crystal, symmetry, case, functional, remark, result
Cu₂Ag₂Al, I4/mmm, -, LDA (VWN), -, density of states within about 0.2 eV of the Fermi level 0.255 states/eV per atom
CrNi₄, I4/m, on the lattice of WNi4, r2SCAN+rVV10, -, density of states within about 0.2 eV of the Fermi level 1.300 states/eV per atom
La₄In₃Ga, R-3m, -, r2SCAN+SOC, -, density of states within about 0.2 eV of the Fermi level 0.488 states/eV per atom
InGaSbAs, P4/nmm, -, GAM, doubtful, density of states within about 0.2 eV of the Fermi level 0.388 states/eV per atom
Y₄C₂SbP, P-6m2, on the lattice of Sc4C2SbP, r²SCAN, -, density of states within about 0.2 eV of the Fermi level 0.298 states/eV per atom
Nb₄CuGa, I422, -, LDA, -, density of states within about 0.2 eV of the Fermi level 0.840 states/eV per atom
NbNi2Sn, Fm-3m, -, PBEsol, -, density of states within about 0.2 eV of the Fermi level 0.590 states/eV per atom; mean Fermi velocity 3.936 10⁵ m/s
NbNiAs, P-62m, -, PBEsol, -, density of states within about 0.2 eV of the Fermi level 0.626 states/eV per atom; shear modulus (Hill average) 75.74 GPa; Young's modulus (Hill average) 202.4 GPa; elastic constant C11 306.1 GPa; elastic constant C12 129.4 GPa; elastic constant C13 181.5 GPa
Pt₃IrSi₂, Cm, -, vdW-DF3-opt2, -, density of states within about 0.2 eV of the Fermi level 0.183 states/eV per atom
Nb5Mo, Cmmm, -2.4% uniaxial strain along [010], r2SCAN+SOC, -, density of states within about 0.2 eV of the Fermi level 1.200 states/eV per atom
Ti₂MoGe₂Si₄, C222, -, optPBE-vdW, -, density of states within about 0.2 eV of the Fermi level 0.324 states/eV per atom
yttrium orthoferrite (YFeO₃), R-3c, -, r²SCAN, "doubtful: the average over energy may be far from the value at the Fermi level itself, and can even change the other way", density of states within about 0.2 eV of the Fermi level 0.107 states/eV per atom; spin polarisation near the Fermi level -8.80 %
LiCuH, P4/mmm, -, HSE06, -, density of states within about 0.2 eV of the Fermi level 0.193 states/eV per atom; mean Fermi velocity 9.781 10⁵ m/s
VSi₂C₃, P3m1, -, r²SCAN, -, density of states within about 0.2 eV of the Fermi level 0.205 states/eV per atom; spin polarisation near the Fermi level 61.87 %; largest spin moment on one atom 0.767 μB
vanadium ditelluride (VTe₂), P-3m1, +3.6% shear strain between [1-100] and [0001], LDA, -, density of states within about 0.2 eV of the Fermi level 0.844 states/eV per atom; mean Fermi velocity 3.043 10⁵ m/s; largest spin moment on one atom 0.000 μB; spin polarisation near the Fermi level 34.91 %
La2GaNiB2N2, P-4m2, -, PBEsol, -, density of states within about 0.2 eV of the Fermi level 0.332 states/eV per atom; shear modulus (Hill average) 82.30 GPa; Young's modulus (Hill average) 209.5 GPa; elastic constant C11 239.1 GPa; elastic constant C12 128.5 GPa; elastic constant C13 89.48 GPa
In₅Ga, C2/m, -, HSE12s, -, density of states within about 0.2 eV of the Fermi level 0.364 states/eV per atom
Zn₄S₃Se, I4/mmm, -, r²SCAN, -, density of states within about 0.2 eV of the Fermi level 0.168 states/eV per atom
MnPt₅, Cmmm, -, HISS, -, density of states within about 0.2 eV of the Fermi level 0.328 states/eV per atom; spin polarisation near the Fermi level -7.93 %; largest spin moment on one atom 4.414 μB
Si2Al3, R-3m, on the lattice of Ga2Al3, r2SCAN-L, -, density of states within about 0.2 eV of the Fermi level 0.414 states/eV per atom
Cu₂CdSnSTe₃, Cm, at 1 GPa, LDA, -, density of states within about 0.2 eV of the Fermi level 0.065 states/eV per atom
TiMoRu₃Ir₃, P4mm, on the lattice of TiMoRu3Ni3, WC, -, density of states within about 0.2 eV of the Fermi level 0.711 states/eV per atom
Lu2AgC, R-3m, -, AM05, -, density of states within about 0.2 eV of the Fermi level 0.834 states/eV per atom; mean Fermi velocity 3.350 10⁵ m/s
Ru4Zn2SnGe, P4/mmm, on the lattice of Ru4Zn2GaGe, r2SCAN+D3(BJ)-ATM, -, density of states within about 0.2 eV of the Fermi level 0.888 states/eV per atom